{"compound": "Co5Ni3Pt2", "space_group": "Amm2", "method": "OFR2", "remark": "doubtful: it includes the strain energy of another functional's geometry", "heat of formation [eV/atom]": -0.01}
{"compound": "ZnTi8C4", "space_group": "#87", "method": "DFT-PBEsol", "heat of formation [eV/atom]": -0.66}
{"compound": "AuBiS", "space_group": "P1", "method": "optB88-vdW", "remark": "doubtful: the cell's symmetry or starting geometry may have kept it from a lower structure", "heat of formation [eV/atom]": -0.03}
{"compound": "Al6Sr", "space_group": "#123", "method": "hybrid DFT (HSE06)", "remark": "doubtful: it includes the strain energy of another functional's geometry", "heat of formation [eV/atom]": -0.09}
{"compound": "Al2CaAs2", "space_group": "#166", "method": "DFT (r2SCAN)", "heat of formation [eV/atom]": -0.83}
{"compound": "AuCuF6", "space_group": "R-3", "method": "DFT-PBEsol", "heat of formation [eV/atom]": -1.18}
{"compound": "rocksaline WMgN2", "method": "RPA@PBEsol", "remark": "doubtful: it includes the strain energy of another functional's geometry", "heat of formation [eV/atom]": -0.96}
{"compound": "Sn5Te6", "space_group": "R-3m", "method": "SCAN+rVV10", "remark": "doubtful: it includes the strain energy of another functional's geometry", "heat of formation [eV/atom]": -0.20}
{"compound": "Ni5Co4Ru", "space_group": "#156", "method": "hybrid DFT (HSE06)", "remark": "doubtful: it includes the strain energy of another functional's geometry", "heat of formation [eV/atom]": 0.05}
{"compound": "CdCoFe", "space_group": "#156", "method": "DFT-PBEsol", "heat of formation [eV/atom]": 0.36}
{"compound": "cadmium orthosilicate (Cd2SiO4)", "space_group": "#139", "method": "DFT-PBEsol", "heat of formation [eV/atom]": -1.68}
{"compound": "Bi8TeSe3S2", "space_group": "Pm", "method": "rev-vdW-DF2", "heat of formation [eV/atom]": -0.28}
{"compound": "In2Au6Ni", "space_group": "#12", "method": "BLYP", "remark": "doubtful: it includes the strain energy of another functional's geometry", "heat of formation [eV/atom]": 0.08}
{"compound": "GaAl3Zn4Rh4Ir4", "space_group": "#111", "method": "PET-OMAD-S (machine-learned potential)", "heat of formation [eV/atom]": -0.64}
{"compound": "CuLaCdAsP", "space_group": "#8", "method": "DFT-PBEsol", "heat of formation [eV/atom]": -0.68}
{"compound": "Al8Pt4RhIr", "space_group": "#10", "method": "DFT-PBEsol", "heat of formation [eV/atom]": -1.00}